Calculated properties

compound, space group, case, functional, remark, A_iso(¹⁷⁷Hf) [MHz], axial part (A∥ − A_iso)/2 of the ¹⁷⁷Hf hyperfine tensor [MHz]
o-HfO2, Pca2_1, "oxygen monovacancy next to an oxygen monovacancy, charge -1, spin 1/2, on the O site with 4 Hf at a mean 2.18 Å and the O site with 4 Hf at a mean 2.18 Å, about C1 symmetry, nucleus: Hf with 6 O at 2.04 to 2.23 Å, 3.84 Å from the atom with the most spin", PBEsol on HSE06 geometries, "hardly checked against measurements for such a metal; this charge is never the stable one; the electron may be partly the host's own; the orbital term is left out, and may be large; the isotropic part lacks core polarization", 44.8, 4.62